Simulation summary

formula & space group & system & functional & remark & result \\
\hline
gallium arsenide & - & defect pair of As-site S and As-site O, charge +1, spin 1/2, about Cs symmetry, nucleus: As with 4 Ga at 2.43 to 2.46 Å, 6.19 Å from the atom with the most spin & DD-PBE0 on HSE06 geometries & this charge is never the stable one & eQV_zz/h at the ⁷⁵As nucleus 20.2 MHz; Voronoi atomic spin population ρ 0.012 electrons \\
single phosphorus adatom on the clean (001) face of tetragonal W$_2$N isostructural with β-Mo$_2$N & - & - & transition-state theory on rev-vdW-DF2 & the same calculation in r2SCAN+rVV10 missed its lab check on barriers; the surface is metastable, as it has a lower form & hopping rate per path in the easiest direction at 25 °C 2.1e-24 s⁻¹; hopping rate per path in the easiest direction at 100 °C 5.1e-17 s⁻¹; hopping rate per path in the easiest direction at 250 °C 1.3e-08 s⁻¹; hopping rate per path in the easiest direction at 400 °C 0.00058 s⁻¹ \\
a-SiO$_2$ surface at a coverage of 4.1 OH/nm² & - & band of the Si-O stretch of OH bonded to Si (mixed with the motion of the slab's own bonds; the lower in wavenumber of 2 such; 4 modes per cell) at the reacting site before the step O-H* + Hf(NEtMe)4 → O-Hf(NEtMe)3* + HNEtMe, 1.5 nm² supercell & PBEsol & such values missed their lab check in r2SCAN+rVV10; one small patch, and a learned potential made the glass & intensity-weighted average harmonic wavenumber 944 cm⁻¹ \\
aluminum nitride & - & defect pair of Al-site Zr and Al-site Ti, charge -1, spin 1/2, about Cs symmetry, nucleus: Al with 4 N at 1.85 to 1.91 Å, 4.08 Å from the atom with the most spin, mean of 2 alike & r²SCAN on HSE06 geometries & the ground state is unsure & e²qQ/h of ²⁷Al -2.51 MHz; Voronoi atomic spin population ρ 0.023 electrons \\
hydroxylated anatase TiO2(001), with 4.7 terminal OH per nm² & - & surface Ti atom (bonded to 6 O; 1.5 Å below the adsorbate-free surface's top heavy atom; one of 2 alike) beside intact adsorbed HfBr4, coverage 0.78 per nm² & HSE06 ΔSCF on r²SCAN+rVV10 geometries & its lab check passed, but had no case like this; the real surface's full reconstruction is left out; its calibration, in a metal, may not carry over; less sure, as electrons probably drifted into a level that the hole pulls down; less sure for a transition metal in a compound & E$_B$(Ti 2p3/2) (adsorbate-free surface E$_{vac}$ = 0, calibrated to one experimental line) 463.44 eV \\
amorphous Ga-Zn oxide (Ga:Zn = 1:2) & - & O atom (bonded to 3 Zn; 3.69 Å from the defect) at an O vacancy (charge 0; the missing O was bonded to 2 Ga and 1 Zn; nearest metals Zn at 1.5 Å, Ga at 1.9 Å, Ga at 2.4 Å, Ga at 2.9 Å and Zn at 3.2 Å) & r2SCAN & not checked against measurements; a learned potential made the glass; includes a lasting rearrangement of the glass; with the core hole its sign may differ & O 1s binding energy shift without final-state effects, relative to the O average in the defect-free film -0.95 eV; initial-state contribution to the O 1s binding energy shift, referenced to the same atom with no defect present -0.42 eV \\
beta-gallium oxide & C2/m & Ga-site Au, charge +1, spin 1/2, on the Ga site with 6 O at a mean 2.00 Å, about C1 symmetry, nucleus: Ga with 6 O at 1.91 to 2.15 Å, 3.13 Å from the atom with the most spin & r²SCAN on HSE06 geometries & the isotropic part lacks core polarization; in a test radical the isotropic part was over 25% off the all-electron value & ⁶⁹Ga isotropic hyperfine coupling -36.9 MHz; b(⁶⁹Ga) (axial hf term, A∥ = a + 2b) 0.83 MHz \\
amorphous oxide with a metal composition of In:Ga:Zn = 1:4:1 & - & O atom (bonded to 1 In and 2 Ga; 3.38 Å from the defect) at interstitial H (charge -1; as a hydroxyl; nearest metals Ga at 2.4 Å, Ga at 2.4 Å, Ga at 2.5 Å, In at 2.6 Å and Ga at 2.8 Å) & LAK on r²SCAN geometries & such values missed their lab check; a learned potential made the glass; metals trap two of the electrons, and in HSE06 such forms are almost never as stable as charge +1; includes a lasting rearrangement of the glass & oxygen-17 quadrupolar coupling C_Q 5.15 MHz \\
V2N & P-31m & F trapped at a vacancy of N, the lowest of the inequivalent N sites, F next to 6 V, including the vacancy's formation, F taken from F2 gas, removed N referred to the pure element & RPBE on rescaled r²SCAN geometries & not checked against measurements & E$_{sol}$ (no ZPE) 1.85 eV; zero-point-corrected dissolution energy (zero-point term from r²SCAN) 1.88 eV \\
tetragonal hafnium silicate & I4$_1$/amd & defect pair of Hf-site Y and Si-site B, lowest-energy configuration for each charge state & r2SCAN & not checked against measurements & relaxation volume ΔV$_{rel}$ of the 0 charge state 5.4 Å^3; strain derivative of the formation energy in charge state 0 under tensile biaxial strain in the (001) plane -79 meV/%; minimum ∂E$_{form}$/∂ε over orientations, uniaxial tension along [100] with lateral relaxation, charge state 0 -63 meV/%; rate of change of the formation energy with uniaxial-stress tensile strain along [100], q = 0, highest value over orientations -12 meV/% \\
bare Ta(110) & - & surface Ta atom (bonded to 2 H and 10 Ta, and to Si of the adsorbate; 0.1 Å above the adsorbate-free surface's top heavy atom; one of 2 alike) beside reacted trisilylamine (split into H3NSi3 (on Ta) and 6 × H (on Ta)), coverage 0.81 per nm² & RPBE ΔSCF on r²SCAN+rVV10 geometries & its lab check passed, but had no case like this; other products may be lower & Ta 4f7/2 binding energy (referenced to the Fermi level, calibrated to one measured line) 21.92 eV; XPS chemical shift of Ta 4f7/2 from the substrate component 0.35 eV \\
sapphire (alumina) & - & defect pair of a H interstitial defect and Al-site La, charge +1, atom: O with 1 H at 0.99 Å, 3 Al at 1.93 to 2.15 Å and 1 La at 2.59 Å, 1.0 Å from the defect & PBEsol ΔSCF on r²SCAN geometries & such values missed their lab check & O 1s core-level shift relative to the perfect crystal 2.05 eV \\
normal near-interface Si-O bond in the o-Hf$_{0.5}$Zr$_{0.5}$O$_2$(100) on a-SiO$_2$ system & - & 0.1 Å into the amorphous SiO2 from interface 2, total charge 0, reaction: among the atoms of Si-O + H2, a step that breaks Si-O and H-H and forms Zr-O, Si-H and O-H & HSE06 & one path at one site in one model; not checked against measurements & total-energy change from initial to final state 1.84 eV \\
an O vacancy holding one H in amorphous In-Nb oxide (In:Nb = 5:1) & - & mean over sites & HSE06 (relaxed in HSE06) & a learned potential made the glass; not checked against measurements; leaves out levels buried in the valence band, so may be too shallow; some of its traps are shallow in r2SCAN, and may ionise in a larger cell & occupied defect Kohn–Sham eigenvalue relative to the CBM, charge -1 -1.02 eV \\
silicon & - & defect pair of a substitutional N atom and a substitutional Au atom, overall spin moment 1 μB when the defect charge is +1, 2 μB when it is 0 & r2SCAN & the spin is unsure; such values missed their lab check & lattice relaxation energy in charge state +1, starting from the relaxed structure of charge state 0 0.05 eV; HR factor, q = +1, starting at the q = 0 geometry 2.6; accepting-mode phonon energy ħΩ for charge state +1, along the +1/0 configuration coordinate 18 meV; lattice relaxation energy in charge state 0, starting from the relaxed structure of charge state +1 0.08 eV; HR factor, q = 0, starting at the q = +1 geometry 4.1; accepting-mode phonon energy ħΩ for charge state 0, along the +1/0 configuration coordinate 19 meV \\
Cl on Se's site beside a vacancy of Se in the same plane in free-standing monolayer 2H-MoSe2 & - & - & r²SCAN+rVV10 & not checked against measurements & binding energy of the complex (positive means attraction) for neutral pair from neutral constituents 0.55 eV \\
gaseous MgCp(CF3)⁺ & - & doublet, cation of: (cyclopentadienyl)(trifluoromethyl)magnesium & ωB97X-D3(BJ) & - & shortest Mg–C bond length (central atom to ligand) 2.112 Å; maximum Mg–C distance (central atom to ligand) 2.467 Å; ∠C–Mg–Cp 176 deg \\
La$_2$O$_3$(0001) (hexagonal, hydroxylated, 10.0 OH/nm²) & - & Hf atom (in C7H12HfNO; bonded to O, N and 5 C, and to 3 O of the surface) of the adsorbed product of the step O-Hf(C5H5)(NMe2)2* + H2O → O-Hf(C5H5)(NMe2)(OH)* + HNMe2 (earlier: HfCp(NMe2)3 binds at O-H and loses NMe2 as HNMe2), at a coverage of 0.83/nm² & r²SCAN on r²SCAN+rVV10 geometries & one of several forms of this termination; the surface is metastable, as it has a lower form; the product may have lower forms & ground-state Bader charge of Hf 2.51 e \\
InAl7N8 & Cm & Pd on In's site, an ordered alloy & DD-RSH-CAM & less sure for a partly filled d or f shell; a charge may not be stable & ε(3−/2−) − E$_v$ 5.05 eV; E$_c$ − ε(3−/2−) 0.16 eV \\
gas-phase dissociative electron attachment e⁻ + AuMe3(PMe3) → AuMe3⁻ + PMe3 & - & - & CCSD(T)//ωB97X-D3(BJ) & not checked against measurements & E$_{th}$ (thermochemical, 0 K) 0.61 eV \\
gallium phosphide & - & Ga-site Gd & HSE06 & this charge state isn't settled & nearest-neighbor Gd-P distance (charge state +1) 2.64 Å; distance of the Gd atom from the lattice site, charge +1 0.67 Å; nearest-neighbor Gd-P distance (charge state 0) 2.60 Å; distance of the Gd atom from the lattice site, charge 0 0.29 Å \\
rutile tin dioxide & - & Sn-site Ni, charge +1, spin 1/2, about C2v symmetry, nucleus: Sn with 6 O at 2.05 to 2.09 Å, 3.63 Å from the atom with the most spin, mean of 2 alike & DD-PBE0 on HSE06 geometries & - & Voronoi atomic spin population ρ -0.001 electrons \\
monoclinic HfO2 & P21/c & In on Hf's site next to Ti on Hf's site, charge -1 & r2SCAN & such values missed their lab check & defect-induced change in the 1s binding energy of one oxygen atom 3.0 Å from the center of the defect (initial-state model, relative to the perfect crystal) -0.37 eV; defect-induced change in the 1s binding energy of one oxygen atom 3.1 Å from the center of the defect (initial-state model, relative to the perfect crystal) -0.43 eV; defect-induced change in the 1s binding energy of one oxygen atom 3.2 Å from the center of the defect (initial-state model, relative to the perfect crystal) -0.18 eV; defect-induced change in the 1s binding energy of one oxygen atom 3.6 Å from the center of the defect (initial-state model, relative to the perfect crystal) -0.18 eV; defect-induced change in the 1s binding energy of one oxygen atom 3.9 Å from the center of the defect (initial-state model, relative to the perfect crystal) -0.48 eV; oxygen 1s initial-state core-level shift (CLS) in binding energy with respect to the pristine crystal, for the one atom with the lower value among 2 inequivalent types 4.1 Å from the center of the defect -0.43 eV \\
polar o-phase HfO$_2$ (Pca2_1) doped with Ca on 3.12% of cation sites, with 1.56% of the O sites vacant for charge compensation and a further 3.12% vacant uncompensated & - & no applied stress, random alloy modelled by one Hf$_{31}$CaO$_{61}$ SQS, single-domain, axis convention: 1 the longest axis, 3 parallel to P on the fluorite-referenced branch & r²SCAN+rVV10 & not checked against measurements & d$_{33}$ -2.7 pm/V; d$_{31}$ -1.8 pm/V; d$_{32}$ -1.9 pm/V; d$_{15}$ -2.2 pm/V; d$_{24}$ 6.2 pm/V; d$_{33}$,f of a substrate-clamped film along the c axis -3.93 pm/V \\
2-atom Sn cluster on the Ir(111) surface & - & most favorable adsorption geometry found, cluster unreacted with the surface & RPBE & the same calculation in r2SCAN+rVV10 missed its lab check & binding energy per atom relative to isolated adatoms (positive = bound) 0.03 eV; energy required to detach a single atom from the cluster onto the bare surface as an isolated adatom 0.05 eV; binding energy per atom relative to free atoms (positive = bound) 4.10 eV \\
polar orthorhombic ZrO$_2$ (space group 29) with cation-site Tm at 6.25% and compensating O vacancies on 1.56% of the O sublattice & - & zero stress, one Zr$_{30}$Tm$_2$O$_{63}$ SQS supercell, coherent switching, oxygen moving across the cation planes, Pbcm pathway & r²SCAN+rVV10 & not checked against measurements & energy barrier for polarization reversal 134.1 meV per formula unit; energy of the switched state relative to the initial state, with the dopant sites unchanged 2.1 meV per formula unit; P$_{sp}$ (half the switching charge along c) 66.5 μC cm⁻² \\
MgZnO$_2$, Pmc2₁ phase, with 6.25% of Zn replaced by Sb (1.3 × 10^21 cm^-3) & - & ordered alloy, periodic neutral dopants, undoped r2SCAN lattice, site symmetry m, no SOC & HSE06 on r²SCAN geometries & this method missed its lab check; another form is close in energy, and other methods may prefer it & increase in the optical gap ΔE$_g$,opt (undoped host, rigid bands, equal electron density) 1.117 eV; electron optical mass (pristine host, rigid-band model, same carrier concentration) 0.488 m_e; ħω_p (unscreened, undoped host in the RBA, equal electron density) 1.93 eV \\
W(CO)$_6$ on the bare platinum (111) surface & - & undissociated, 0.94 molecules/nm² & vdW-DF2 & at best metastable, as a reacted form is lower in r2SCAN+rVV10 & shortest interfacial C-Pt bond, adsorbate C to substrate Pt 2.00 Å \\
ferroelectric o-phase (Pca21) Hf$_{0.5}$Zr$_{0.5}$O$_2$ (001) layer between two grounded Ti-terminated TiN (111) contacts & - & 8 cation planes thick, ordered alloy, rock-salt TiN strained to fit the film, abrupt single-domain model, polarization counted from cubic fluorite, with Hf in place of all the outermost cations at its top interface, polarized away from the top interface & TASK on r²SCAN+rVV10 geometries & not checked against measurements; the film became distorted at an interface; the reference film became distorted at an interface & ΔΦ$_{Bn}$ (top interface, vs. stoichiometric interface) -0.11 eV \\
O vacancy with added H near the amorphous La$_2$O$_3$/amorphous SiO$_2$ interface & - & distance from interface 1 into the amorphous La$_2$O$_3$: 1.8 Å & r2SCAN & one site in one model; the glass itself may hold the carrier; a lower electronic state wasn't relaxed; the same calculation in HSE06 missed its lab check & E(0/-1) − E$_V$, with E$_V$ of amorphous La$_2$O$_3$ 3.58 eV \\
cubic OsAl & Pm$\bar{3}$m & anti-site disordering, chemical long-range order 0.75 (1 ordered, 0 random), spin-polarized from a ferromagnetic start & r²SCAN on PBEsol geometries & some moments ended antiparallel, which may not be the lowest order; this functional tends to overestimate metals' moments; relaxed without spin & mean absolute local magnetic moment 0.04 Bohr magnetons; maximum magnitude of the on-site magnetic moment 1.37 Bohr magnetons \\
an SnS-type monolayer of SnS & - & at +1% biaxial strain, in a form that is relaxed from a start with the two planes slid opposite ways, and the metals close together between the chalcogens, on the polar form's lattice & r2SCAN & not checked against measurements & total-energy difference E − E(polar) 293.07 meV per 4-atom cell \\